First-principles data

[r2SCAN] amorphous In-Ga mixed oxide with a molar In-to-Ga ratio of 1:5, Ga atom (bonded to 4 O at 1.82 to 1.89 Å) (the highest in coupling of 5 such), defect-free, quenched sample 6 (remark: such values missed their lab check; a learned potential made the glass): gallium-71 quadrupolar coupling C_Q = 11.5 MHz, EFG asymmetry parameter η = 0.86
[r2SCAN] amorphous Ga-Zn mixed oxide with a molar Ga-to-Zn ratio of 5:1, Ga atom (bonded to 4 O at 1.80 to 1.89 Å) (the 2nd highest in coupling of 3 such), defect-free, quenched sample 7 (remark: such values missed their lab check; a learned potential made the glass): gallium-71 quadrupolar coupling C_Q = 21.4 MHz, EFG asymmetry parameter η = 0.27